Calculated properties

[r²SCAN ΔSCF on r²SCAN+rVV10 geometries] hydroxylated monoclinic HfO2(-111), with 2.3 terminal OH and 2.3 bridging OH per nm², surface Hf atom (bonded to 7 O; 1.8 Å below the adsorbate-free surface's top heavy atom) beside reacted HCOOH (split into CHO2 (on Hf) and H (on O)), coverage 0.76 per nm² (remark: its lab check passed, but had no case like this; other products may be lower; less sure for a transition metal in a compound): Hf 4f7/2 BE shift from the substrate signal = 0.19 eV, Hf 4f7/2 XPS shift due to initial-state effects, measured from the substrate's own peak = 0.08 eV, final-state term of ΔEB(Hf 4f7/2) relative to the substrate peak = 0.11 eV
[HSE06 ΔSCF on r²SCAN+rVV10 geometries] α-quartz SiO₂(0001) with a geminal silanol density of 9.7 nm⁻², Hf atom (bonded to 4 I, and to O of the surface) of intact adsorbed HfI4, coverage 0.70 per nm² (remark: not checked against measurements; less sure for a transition metal in a compound): ΔBE(Hf 4f7/2) vs. gas-phase HfI₄ (reference Hf bonded to 4 I) = -0.68 eV